DFT results

With r²SCAN+rVV10, we obtain for a free-standing rutile (P42/mnm) TiO2(001) slab with 10 cation layers (after in-plane lattice relaxation, areas referred to the as-cut slab, bare surfaces) (remark: not checked against measurements; the k-mesh can miss a band edge) a χ (bulk CBM, two-surface average) of 3.77 eV.

With r²SCAN, we obtain for oxygen interstitial in low-density a-InGaZnO4 with a density of 5.53 g cm⁻³ (-1 charge state, O coordinated by two Zn (1.93, 1.94 Å) and one In (2.24 Å)) (remark: a learned potential made the glass) an AIM charge q(O) of that atom of -1.05 e.

Calculations on a shorted capacitor of wurtzite AlN (0001) between Zr-ended ZrB2(0001) electrodes (8 cation planes thick, AlB2-type ZrB2 strained to fit the film, abrupt single-domain model) with TASK on r²SCAN+rVV10 geometries (remark: the same calculation in r2SCAN+rVV10 missed its lab check; includes any change in the interface's bonding) yield a ΔφBn on switching P from pointing toward the electrode to pointing away from it of -2.27 eV.

Calculations on single V atom on freestanding pristine monolayer TaS2 in the 1H phase (as adsorbed, periodic sheet model with 48 atoms) with rev-vdW-DF2 yield a work function of the atom-bearing side of 5.47 eV.